{"formula": "zinc blende boron nitride", "case": "Bi_B center", "xc": "hybrid DFT (HSE06)", "shortest Bi–N bond length, q = +2 [Å]": 1.91, "off-center displacement of Bi (charge state +2) [Å]": 0.01, "shortest Bi–N bond length, q = +1 [Å]": 1.97, "off-center displacement of Bi (charge state +1) [Å]": 0.00, "shortest Bi–N bond length, q = 0 [Å]": 2.02, "off-center displacement of Bi (charge state 0) [Å]": 0.02}
{"formula": "Al3YN4", "sg": "Cm, #8", "case": "Bi_Y center, chemically ordered alloy", "xc": "DD-RSH-CAM", "shortest Bi–N bond length, q = -1 [Å]": 2.29, "off-center displacement of Bi (charge state -1) [Å]": 0.27}